According to PBEsol, indium phosphate in I-4, tetragonal (remark: without LO-TO splitting) has a maximum zone-center phonon frequency (no LO-TO splitting) of 1019 1/cm.
According to PBEsol, HgZn5Te6 in C222 has a cell volume per atom of 28.9 Å^3/atom.
According to LDA, MnZnGe in P4/nmm (remark: not the ground state) has a net magnetization of 0.67 μB per atom.
At the vdW-DF3-opt1 level, ZnCa4O5 in I4, tetragonal (remark: doubtful) shows an orientationally averaged effective hole mass (harmonic average) of 2.173 m0.
According to LDA, Mg2Si2PAs3 in C2, monoclinic has a conduction-band effective mass of 0.32 m0.
At the AM05 level, W2NbTiN4 in Amm2, orthorhombic shows a cell volume per atom of 10.0 Å^3/atom.
According to AM05, PbLi2Br4 in C2/m, monoclinic has a conduction-band effective mass of 0.49 m0.
At the PBEsol level, ZnRh2Sc2 in Immm, orthorhombic shows an average DOS within approximately ±0.2 eV of the Fermi level of 0.544 states/eV per atom, a polycrystalline shear modulus in the Voigt-Reuss-Hill approximation of 38.22 GPa, a polycrystalline Young's modulus (Hill) of 104.7 GPa, a Drude plasma energy ħω_p averaged over directions of 4.345 eV, a (ρλ)_avg over directions of 12.85 10⁻¹⁶ Ω m² and a VRH Poisson's ratio of 0.369.